Calculated properties

| Formula | Space group | Case | Theory | Remark | Calculated band gap in the photodiode [eV] |
|---|---|---|---|---|---|
| KSb₂Se₄ | P-1 | - | HSE06, with r2SCAN's spin-orbit correction | - | 1.59 |
| KCuZrS₃ | Cmcm | - | HSE06, with r2SCAN's spin-orbit correction | - | 1.46 |
| InSe₂ | C2/m | - | HSE06, with r2SCAN's spin-orbit correction | - | 0.87 |
| Sb2AsS2 | C2/m | - | HSE06, with r2SCAN's spin-orbit correction | - | 0.61 |
| CdGa₄Sb₄Se | R3m | - | HSE06, with r2SCAN's spin-orbit correction | - | 0.59 |
| Tl₂CdSiTe₄ | I-42m | - | HSE06, with r2SCAN's spin-orbit correction | - | 0.83 |
| ZrP₂Se₆ | R3 | - | HSE06, with r2SCAN's spin-orbit correction | - | 2.22 |
| BiS₂ | C2/m | - | HSE06, with r2SCAN's spin-orbit correction | - | 1.28 |
| K5Te3 | I4/m | wavelength: 850, thickness: 1500, diameter: 30, bias: 3, gap: HSE06, bands: hse06, hole mobility: 1.5 | HSE06, with r2SCAN's spin-orbit correction | with an input set by hand | 0.80 |
| zincblende CdS | F-43m | - | HSE06, with r2SCAN's spin-orbit correction | - | 2.18 |
| cubic LaAlO3 | Pm-3m | - | HSE06, with r2SCAN's spin-orbit correction | - | 4.85 |
| Li3TbP2 | P-3m1 | - | HSE06, without spin-orbit coupling | 4f levels left out | 0.73 |
| SrGa₂S₄ | Cccm | - | HSE06, with r2SCAN's spin-orbit correction | - | 3.85 |
| MgZn₃Te₄ | I-42m | - | HSE06, with r2SCAN's spin-orbit correction | - | 2.19 |
| Ag₂BeGeS₄ | I-4 | - | HSE06, with r2SCAN's spin-orbit correction | - | 2.65 |
| Mg₃HgTe₄ | P-43m | - | HSE06, with r2SCAN's spin-orbit correction | - | 1.74 |